Co2PtAl3 in P3m1 by EAM (force field) (remark: doubtful: it relaxed to a cell whose proportions differ from the given one's by over 8%; without LO-TO splitting) => highest optical phonon frequency at Γ 299 cm⁻¹
MnHg₃Se₄ in P-43m, cubic, under biaxial strain of +1% in the (111) plane by HSEsol => net spin moment 0.6 μB per atom
ZnInPO in Pmc21 by CHGNet 0.3.0 (machine-learned potential) (remark: doubtful: it relaxed to a cell whose proportions differ from the given one's by over 8%) => atomic volume 19 Å³/atom
Ca2SbI in P3m1 by PBEsol => calculated minimum vertical band gap 1.869 eV